First-principles data

r2SCAN run on SiO2, Fe migration by the interstitial mechanism, α-quartz, charge +2, unpaired electrons: 4 (remark: this method missed its lab check) finished: activation energy for migration along [0 0 1] = 0.09 eV
r2SCAN run on SrRu2O6 (P-31m), neutral O vacancy, O-rich finished: formation energy = 3.25 eV
r²SCAN+rVV10 run on Ti2Te3Se (Pm) finished: E_exfol = 21.2 meV/Å², exfoliation energy = 84 meV per atom, N(E_F) of the monolayer = 0.38 per eV per atom, ΔV_vac across the monolayer = 0.03 eV, monolayer thickness between outermost atomic centers = 3.50 angstrom
r2SCAN run on YCrB4 (100) (Pbam, No. 55), B (out of YCrB2) termination above B, YCrB (out of YCrB2) and B finished: workfunction = 4.38 eV